Simulation summary

[DFT-PBEsol] ordered MgMnSi₀.₂₅Ge₀.₇₅ (I4mm): bulk modulus = 94 GPa
[DFT-r2SCAN] Fe2CoIr6 (P-31m), +4.5% biaxial strain in the (0001) plane, other dimensions held: lowest optical phonon at the zone centre (negative if imaginary) = 17.44 cm⁻¹
[r²SCAN-L] NiTiZrSi₃ (Amm2): density of states within about 0.2 eV of the Fermi level = 0.768 states/eV per atom
[DFT-PBEsol] TaCu₃S₂Te₂ (Cmm2), 6 GPa (remark: doubtful): static permittivity = 10